Calculated properties

At the r2SCAN level, a random alloy of Cu3As0.75Sb0.25Se4 [I-42m] shows a mean nearest neighbour distances (As–Se) of 2.46 Å and a mean nearest neighbour distances (Sb–Se) of 2.59 Å.

According to HSE06, a C-on-O substitution (CO) in La4 O8 Si1 [Pnma, No. 62] (site 4c at 0.34 0.25 0.76) (remark: further charges may be stable) has a transition level above valence band (+4/+3) of 2.45 eV, a transition level below conduction band (+4/+3) of 3.25 eV, a transition level above valence band (+3/+2) of 2.84 eV, a transition level below conduction band (+3/+2) of 2.86 eV, a transition level above valence band (+2/-1) of 2.89 eV and a transition level below conduction band (+2/-1) of 2.81 eV.

At the r2SCAN+rVV10 level, the (20-1) surface plane of Ag3 Cs1 Se2 [C2/m, No. 12] (top layer Ag, then AgSe) shows a filled surface states above valence top of 0.38 eV and a tensile surface stress averaged over directions of -0.6 N/m.

According to r2SCAN+U, the (11-20) surface of MnIn2SnO6 [R3] (ending in O over 2 O and, on the other side, ending in O over O, O and MnIn2Sn) has a mean surface energy of 1.43 J/m², a filled surface states above valence top of 0.40 eV and a mean tensile surface stress averaged over directions of 1.8 N/m.